Calculated properties

## H in Hf-doped W (100 ppm Hf, 315 °C)
GGA-PBE results
binding energy to the trap: 0.239 eV

## deuterium in tungsten containing 20 ppm ruthenium at 300 °C
GGA-PBE results
binding energy to the trap: 0.293 eV

## H in Pd-doped Rh (100 ppm Pd, 155 °C)
VASP (PBEsol) results
binding energy to the trap: 0.0377 eV
log10 of the effective diffusion coefficient in m² s⁻¹: -12.83
log10 of the apparent solubility constant in mol/(m³ Pa^(1/2)): -1.33
log₁₀[Φ/(mol m⁻¹ s⁻¹ Pa^(−1/2))]: -14.15

## H in Rh doped with 10000 ppm Ti under +0.75 GPa at T = 150 °C
GGA-PBE results
remark: positive pressure is hydrostatic tension
binding energy to the trap: 0.0322 eV

## H in Al with 10000 ppm Sc at 105 °C
VASP (PBEsol) results
binding energy to the trap: 0.288 eV
log₁₀[Φ/(mol m⁻¹ s⁻¹ Pa^(−1/2))]: -17.47